Computed values

Crystal	Space group	Case	Functional	Remark	Result	measured
In₂Ga₄Te₃S₃	-	ultrathin sheet	HSE06	-	computed widest gap near the Fermi level 2.215 eV; computed gap between filled and empty levels 2.215 eV	-
GaAl2B2N5	Imm2	Zn substituting for Ga, 1 in 5	r2SCAN	-	computed widest gap near the Fermi level 2.874 eV; computed gap between filled and empty levels 0.211 eV	-
TaNbO₅	C2, no. 5	-	GW (G₀W₀@r2SCAN)	-	computed widest gap near the Fermi level 4.202 eV; computed gap between filled and empty levels 4.202 eV	-
Sc₂In₂AlN₅	R-3m, no. 166	Ti-for-Sc substitution (Ti_Sc), 1 out of 8	HSE06	doubtful: a missing or small moment may come from starting with too little spin, or none	computed widest gap near the Fermi level 2.027 eV; net spin moment of the cell 0.000 μB; largest spin moment on one atom 0.000 μB	-
RbCN5O2	P1	Na substituting for Rb, 1 in 4	HSE06	-	computed widest gap near the Fermi level 4.119 eV; computed gap between filled and empty levels 4.119 eV	-
CaPS₃	-	Se-for-P substitution (Se_P) in a sheet, 1 out of 6	r2SCAN	doubtful: the cell's symmetry or starting geometry may have kept it from a lower structure	computed widest gap near the Fermi level 1.008 eV; computed gap between filled and empty levels 0.562 eV	-
SrHgAs2O7	P-1	-	mTASK	-	computed widest gap near the Fermi level 2.865 eV; computed gap between filled and empty levels 2.865 eV	-
Ag₂CdSiSeTe₃	Cm, no. 8	-	DD-PBE0+SOC	-	computed widest gap near the Fermi level 0.764 eV; computed gap between filled and empty levels 0.764 eV	-
Y₇CoI₁₂	R-3, no. 148	-	r2SCANh	-	computed widest gap near the Fermi level 0.875 eV; computed gap between filled and empty levels 0.875 eV	-
HgZn₂SeTe₂	P3m1, no. 156	Cd-for-Zn substitution (Cd_Zn) (site 2 of 4), 1 out of 12	HISS	-	computed widest gap near the Fermi level 0.766 eV; computed gap between filled and empty levels 0.766 eV	-
Fe₃Nb₃SO₁₁	P1, no. 1	large pair separation	B3PW91	not the ground state	computed widest gap near the Fermi level 1.800 eV; computed gap between filled and empty levels 1.800 eV; largest spin moment on one atom 4.195 μB	-
Ga₃BAs₄	P1, no. 1	-	MS1	-	computed widest gap near the Fermi level 0.725 eV; computed gap between filled and empty levels 0.725 eV	-
silver thioarsenate	Pmn2₁, no. 31	Bi-for-As substitution (Bi_As), x_Bi = 12.5%	HISS+SOC	-	computed widest gap near the Fermi level 1.652 eV; computed gap between filled and empty levels 1.652 eV	-
ScGa₃Al₂N₆	R3, no. 146	neutral vacant Al site (Va_Al) (site 1 of 2), 48-atom supercell	r2SCAN+rVV10	-	computed widest gap near the Fermi level 1.828 eV; computed gap between filled and empty levels 0.418 eV	-
Y₂ZnO₄	C2/m, no. 12	Cd-for-Zn substitution (Cd_Zn), 1 out of 4	PBEsol	-	computed widest gap near the Fermi level 2.755 eV; computed gap between filled and empty levels 2.755 eV	-
rhombohedral bismuth ferrite	R3c, no. 161	Ga-for-Fe substitution (Ga_Fe), 1 out of 8	RS-DDH	-	computed widest gap near the Fermi level 2.627 eV; computed gap between filled and empty levels 2.627 eV; net spin moment of the cell 5 μB; largest spin moment on one atom 3.972 μB	-
TlGaO2	Ima2	neutral Ga interstitial, 32-atom cell	HSE06	-	computed widest gap near the Fermi level 1.058 eV; computed gap between filled and empty levels 0.000 eV	-
Cd₂ZnTe₃	Cc, no. 9	As-for-Te substitution (As_Te) (site 2 of 3), 1 out of 18	r2SCAN	-	computed widest gap near the Fermi level 1.272 eV; computed gap between filled and empty levels 0.000 eV	-
Zn₂GeSiN₄	Pm, no. 6	-	OFR2	-	computed widest gap near the Fermi level 0.736 eV; computed gap between filled and empty levels 0.736 eV	-
TiP2S6	R3	-	rVV10	-	computed widest gap near the Fermi level 1.219 eV; computed gap between filled and empty levels 1.219 eV	-
Sc₂In₃Ga₃N₈	P3m1, no. 156	-	WC	-	computed widest gap near the Fermi level 0.617 eV; computed gap between filled and empty levels 0.617 eV	-
ordered LiCl₀.₇₅Br₀.₂₅	Pm-3m, no. 221	-	DD-r2SCANH	-	computed widest gap near the Fermi level 9.091 eV; computed gap between filled and empty levels 9.091 eV	-
ZnTiO3	P-1	neutral O vacancy (4-fold site), 30-atom cell	r2SCANh	-	computed widest gap near the Fermi level 2.728 eV; computed gap between filled and empty levels 2.728 eV	undoped ZnTiO3 (R-3): band gap 3.06 eV
Ba₄GaTaO₈	Cmmm, no. 65	Rb-for-Ba substitution (Rb_Ba) (site 1 of 2), x_Rb = 25%	HISS	-	computed widest gap near the Fermi level 2.531 eV; computed gap between filled and empty levels 2.451 eV; net spin moment of the cell 1 μB; largest spin moment on one atom 0.880 μB	-